With ωB97M-V/SMD//B3LYP-D4 with no outer waters, we obtain for aqueous [InI2(H2O)4]⁺ (distorted octahedral, singlet) a net atomic charge of indium from intrinsic atomic orbitals of 1.12 e, an average intrinsic atomic orbital (IAO) charge per I ligand of -0.39 e, an IAO charge per coordinated H2O (avg.) of 0.16 e and a maximum hydrogen IAO charge of 0.440 e.